Calculated properties

Within DFT-r2SCAN, AgIn3P2Se2 (P-4m2, #115) is found to have an electron-phonon coupling λ with 0.1 holes per atom in r2SCAN of 0.20, a logarithmic mean energy of the phonons that couple with 0.1 holes per atom in r2SCAN of 9.0 meV, a superconducting temperature by anisotropic theory with 0.1 holes per atom in r2SCAN of 0.0 K and a superconducting temperature with 0.1 holes per atom in r2SCAN of 0.0 K.
Within DFT-r2SCAN, Cu2HgSnTeS3 (Cm) is found to have an electron-phonon coupling λ with 0.1 holes per atom in r2SCAN of 0.25, a logarithmic mean energy of the phonons that couple with 0.1 holes per atom in r2SCAN of 10.7 meV, a superconducting temperature by anisotropic theory with 0.1 holes per atom in r2SCAN of 0.0 K and a superconducting temperature with 0.1 holes per atom in r2SCAN of 0.0 K.
ordered Mg0.25Zn0.75Te (I-42m, #121) was studied in DFT-r2SCAN, where its electron-phonon coupling λ with 0.1 holes per atom in r2SCAN equals 0.31, its logarithmic mean energy of the phonons that couple with 0.1 holes per atom in r2SCAN equals 8.3 meV, its superconducting temperature by anisotropic theory with 0.1 holes per atom in r2SCAN equals 0.0 K and its superconducting temperature with 0.1 holes per atom in r2SCAN equals 0.0 K.
CdZn2S3 (Cc, #9) was studied in DFT-r2SCAN, where its electron-phonon coupling λ with 0.1 holes per atom in r2SCAN equals 0.18, its logarithmic mean energy of the phonons that couple with 0.1 holes per atom in r2SCAN equals 13.6 meV, its superconducting temperature by anisotropic theory with 0.1 holes per atom in r2SCAN equals 0.0 K and its superconducting temperature with 0.1 holes per atom in r2SCAN equals 0.0 K.
IrN2 (P21/c) was studied in DFT-r2SCAN, where its electron-phonon coupling λ with 0.1 holes per atom in r2SCAN equals 0.77, its logarithmic mean energy of the phonons that couple with 0.1 holes per atom in r2SCAN equals 37.4 meV, its superconducting temperature by anisotropic theory with 0.1 holes per atom in r2SCAN equals 18.6 K and its superconducting temperature with 0.1 holes per atom in r2SCAN equals 17.2 K.
Within DFT-r2SCAN, Ag2HgGeSe4 (I-42m) is found to have an electron-phonon coupling λ with 0.1 holes per atom in r2SCAN of 0.39, a logarithmic mean energy of the phonons that couple with 0.1 holes per atom in r2SCAN of 6.3 meV, a superconducting temperature by anisotropic theory with 0.1 holes per atom in r2SCAN of 0.2 K and a superconducting temperature with 0.1 holes per atom in r2SCAN of 0.2 K.
Within DFT-r2SCAN, wurtz-stannite Cu2MgSiSe4 is found to have an electron-phonon coupling λ with 0.1 holes per atom in r2SCAN of 0.33, a logarithmic mean energy of the phonons that couple with 0.1 holes per atom in r2SCAN of 10.3 meV, a superconducting temperature by anisotropic theory with 0.1 holes per atom in r2SCAN of 0.1 K and a superconducting temperature with 0.1 holes per atom in r2SCAN of 0.1 K.
Within DFT-r2SCAN, zinc-blende BeSe is found to have an electron-phonon coupling λ with 0.1 holes per atom in r2SCAN of 0.50, a logarithmic mean energy of the phonons that couple with 0.1 holes per atom in r2SCAN of 27.7 meV, a superconducting temperature by anisotropic theory with 0.1 holes per atom in r2SCAN of 3.2 K and a superconducting temperature with 0.1 holes per atom in r2SCAN of 3.2 K.
Within DFT-r2SCAN, ordered Cd0.8Zn0.2S (R3m, #160) is found to have an electron-phonon coupling λ with 0.1 holes per atom in r2SCAN of 0.18, a logarithmic mean energy of the phonons that couple with 0.1 holes per atom in r2SCAN of 8.5 meV, a superconducting temperature by anisotropic theory with 0.1 holes per atom in r2SCAN of 0.0 K and a superconducting temperature with 0.1 holes per atom in r2SCAN of 0.0 K.
Within DFT-r2SCAN, chalcopyrite MgSiAs2 (I-42d) is found to have an electron-phonon coupling λ with 0.1 holes per atom in r2SCAN of 0.72, a logarithmic mean energy of the phonons that couple with 0.1 holes per atom in r2SCAN of 13.1 meV, a superconducting temperature by anisotropic theory with 0.1 holes per atom in r2SCAN of 5.6 K and a superconducting temperature with 0.1 holes per atom in r2SCAN of 5.0 K.
Within DFT-r2SCAN, ordered Mg0.25Hg0.25Cd0.5Se (I-42m, #121) is found to have an electron-phonon coupling λ with 0.1 holes per atom in r2SCAN of 0.30, a logarithmic mean energy of the phonons that couple with 0.1 holes per atom in r2SCAN of 6.1 meV, a superconducting temperature by anisotropic theory with 0.1 holes per atom in r2SCAN of 0.0 K and a superconducting temperature with 0.1 holes per atom in r2SCAN of 0.0 K.
Within DFT-r2SCAN, MgCd2S3 (Cmc21, #36) is found to have an electron-phonon coupling λ with 0.1 holes per atom in r2SCAN of 0.28, a logarithmic mean energy of the phonons that couple with 0.1 holes per atom in r2SCAN of 9.1 meV, a superconducting temperature by anisotropic theory with 0.1 holes per atom in r2SCAN of 0.0 K and a superconducting temperature with 0.1 holes per atom in r2SCAN of 0.0 K.
Within DFT-r2SCAN, stannite Cu2HgGeTe4 is found to have an electron-phonon coupling λ with 0.1 holes per atom in r2SCAN of 0.25, a logarithmic mean energy of the phonons that couple with 0.1 holes per atom in r2SCAN of 8.4 meV, a superconducting temperature by anisotropic theory with 0.1 holes per atom in r2SCAN of 0.0 K and a superconducting temperature with 0.1 holes per atom in r2SCAN of 0.0 K.
Within DFT-r2SCAN, MgHgCd2S4 (I-42m) is found to have an electron-phonon coupling λ with 0.1 holes per atom in r2SCAN of 0.26, a logarithmic mean energy of the phonons that couple with 0.1 holes per atom in r2SCAN of 8.3 meV, a superconducting temperature by anisotropic theory with 0.1 holes per atom in r2SCAN of 0.0 K and a superconducting temperature with 0.1 holes per atom in r2SCAN of 0.0 K.
Ag2HgGeSe3S (Cm, #8) was studied in DFT-r2SCAN, where its electron-phonon coupling λ with 0.1 holes per atom in r2SCAN equals 0.51, its logarithmic mean energy of the phonons that couple with 0.1 holes per atom in r2SCAN equals 5.6 meV, its superconducting temperature by anisotropic theory with 0.1 holes per atom in r2SCAN equals 0.7 K and its superconducting temperature with 0.1 holes per atom in r2SCAN equals 0.7 K.
altaite (PbTe) was studied in DFT-r2SCAN, where its electron-phonon coupling λ with 0.1 holes per atom in r2SCAN equals 0.62, its logarithmic mean energy of the phonons that couple with 0.1 holes per atom in r2SCAN equals 6.7 meV, its superconducting temperature by anisotropic theory with 0.1 holes per atom in r2SCAN equals 2.1 K and its superconducting temperature with 0.1 holes per atom in r2SCAN equals 1.8 K. Experimentally, PbTe (Fm-3m) has a superconducting temperature of 1.4 K (Tl-doped, maximum, p-type).
Within DFT-r2SCAN, La3Au3Sb4 (I-43d, #220) is found to have an electron-phonon coupling λ with 0.1 holes per atom in r2SCAN of 0.84, a logarithmic mean energy of the phonons that couple with 0.1 holes per atom in r2SCAN of 10.2 meV, a superconducting temperature by anisotropic theory with 0.1 holes per atom in r2SCAN of 6.1 K and a superconducting temperature with 0.1 holes per atom in r2SCAN of 6.1 K.
Ag3SbSe4 (Pmn21, #31) was studied in DFT-r2SCAN, where its electron-phonon coupling λ with 0.1 holes per atom in r2SCAN equals 0.51, its logarithmic mean energy of the phonons that couple with 0.1 holes per atom in r2SCAN equals 5.8 meV, its superconducting temperature by anisotropic theory with 0.1 holes per atom in r2SCAN equals 0.8 K and its superconducting temperature with 0.1 holes per atom in r2SCAN equals 0.8 K.
Ag2CdGeTe4 (I-4) was studied in DFT-r2SCAN, where its electron-phonon coupling λ with 0.1 holes per atom in r2SCAN equals 0.43, its logarithmic mean energy of the phonons that couple with 0.1 holes per atom in r2SCAN equals 6.1 meV, its superconducting temperature by anisotropic theory with 0.1 holes per atom in r2SCAN equals 0.4 K and its superconducting temperature with 0.1 holes per atom in r2SCAN equals 0.3 K.
Within DFT-r2SCAN, ordered Hg0.5Cd0.5Se0.5S0.5 (R3m, #160) is found to have an electron-phonon coupling λ with 0.1 holes per atom in r2SCAN of 0.25, a logarithmic mean energy of the phonons that couple with 0.1 holes per atom in r2SCAN of 5.3 meV, a superconducting temperature by anisotropic theory with 0.1 holes per atom in r2SCAN of 0.0 K and a superconducting temperature with 0.1 holes per atom in r2SCAN of 0.0 K.
MgHg2Se3 (Imm2, #44) was studied in DFT-r2SCAN, where its electron-phonon coupling λ with 0.1 holes per atom in r2SCAN equals 0.31, its logarithmic mean energy of the phonons that couple with 0.1 holes per atom in r2SCAN equals 5.6 meV, its superconducting temperature by anisotropic theory with 0.1 holes per atom in r2SCAN equals 0.0 K and its superconducting temperature with 0.1 holes per atom in r2SCAN equals 0.0 K.
Ag2HgGeTe3Se (Cm) was studied in DFT-r2SCAN, where its electron-phonon coupling λ with 0.1 holes per atom in r2SCAN equals 0.42, its logarithmic mean energy of the phonons that couple with 0.1 holes per atom in r2SCAN equals 4.8 meV, its superconducting temperature by anisotropic theory with 0.1 holes per atom in r2SCAN equals 0.3 K and its superconducting temperature with 0.1 holes per atom in r2SCAN equals 0.3 K.